We ran r2SCAN on the Ga–B complex (Ga_Si–B_Si) in 4H-SiC (polytype 4H, defect charge -1, local symmetry C1) and found that its bond length B-C (the shortest at the defect, 96-site cell, one k-point) is 1.684 Å and its net spin moment is 1 μB.